DFT results

crystal, space group, functional, remark, result
La2PdCu4Ga3, P-4m2, r2SCAN, -, principal component of the electric field gradient at the lanthanum site -4.14 ×10²¹ V/m²; electric field gradient asymmetry η at the lanthanum nucleus 0.23; size of the La NMR quadrupolar coupling C_Q 20.6 MHz; highest-frequency La NQR line 4.39 MHz; principal component of the electric field gradient at the palladium site 7.17 ×10²¹ V/m²; electric field gradient asymmetry η at the palladium nucleus 0.00
RbNaCeBr6, P-31c, r2SCAN+rVV10, -, ⟨V_Bader⟩(Rb) 29.5 Å3; ⟨V_Bader⟩(Na) 9.5 Å3; ⟨V_Bader⟩(Ce) 18.8 Å3; ⟨V_Bader⟩(Br) 44.5 Å3
Zr₅SnSi₂, No. 140, r2SCAN, -, elastic constant C11 251 GPa; elastic constant C12 62.2 GPa; elastic constant C13 81.9 GPa; elastic constant C33 165 GPa; elastic constant C44 68.1 GPa; elastic constant C66 78.8 GPa
RbBeAsO4, Pna21, HSE06, -, calculated lowest direct bandgap 6.02 eV; calculated band gap in the presence of spin-orbit coupling 6.02 eV
Cs₂Pt₃US₆, No. 69, r2SCAN+rVV10, -, bulk modulus 35 GPa
Sr₃Mg₂Cu₄, No. 12, r2SCAN, -, "ε″ (interband, 0.5 eV) 104; ε″ (interband, 0.75 eV) 50; ε″ (interband, 1 eV) 28; ε″ (interband, 1.25 eV) 17; ε″ (interband, 1.5 eV) 13; ε″ (interband, 2 eV) 7.7"
Sc₈MnZn₂, No. 12, r2SCAN, -, maximum spin moment within an atomic sphere 3.57 μ_B
TiWB₂, No. 26, r2SCAN, -, bulk modulus 294 GPa
Sr₂Zn₃O₅, No. 71, r2SCAN shifted to the HSE06 gap, -, n_a(589 nm) 2.00; b-axis refractive index at 589 nm 2.06; refractive index n_c at 589 nm 2.09
Y₃Pt₂AuZn₃, No. 189, r2SCAN, -, maximum ρλ over the transport axes 21.3 ×10⁻¹⁶ Ω m²
HfNb₃C₄, No. 221, r2SCAN, -, DOS at E_F 0.31 per eV per atom
Cs₂GeSe₂S, No. 12, HSE06, -, calculated electronic band gap 3.08 eV
Ra₂PmPtO₆, No. 225, r2SCAN, 4f levels left out, calculated electronic band gap 0.00 eV
Y5ScSb6, C2/m, r2SCAN+rVV10, -, elastic constant C46 19.8 GPa
MgTi4S8, R-3m, r2SCAN, -, principal component of the electric field gradient at the magnesium site -0.23 ×10²¹ V/m²; electric field gradient asymmetry η at the magnesium nucleus 0.00; size of the Mg NMR quadrupolar coupling C_Q 1.13 MHz; highest-frequency Mg NQR line 0.339 MHz
RbCuFe(PO4)2, P21/c, HSE06, -, calculated lowest direct bandgap 3.85 eV